Computed values

crystal & space group & system & theory & remark & result \\
\hline
Ni2ZnO4 & I4_1/amd, no. 141 & temperature: 300 & Boltzmann equation in the hybrid HSE06 & without scattering by spins & HSE06 lattice thermal conductivity κ_lat at 300 K, averaged over x, y and z 27.6 W/(m·K); LTC in the most thermally resistive direction at 300 K from the phonon Boltzmann equation at the HSE06 level 22.49 W/(m·K); lattice thermal conductivity anisotropy ratio κ_max/κ_min at 300 K (BTE, HSE06) 1.34 \\
CaCs2H4 & I4/mmm, no. 139 & - & HSE06 hybrid DFT & - & calculated VBM–CBM gap 4.08 eV \\
Ti4K2O9 & P2_1/m, no. 11 & - & r2SCAN+U & - & V/N 14.0 Å^3/atom \\
Al4AuSr & Cmcm, no. 63 & (131) surface plane & r2SCAN meta-GGA & - & WF 3.58 eV \\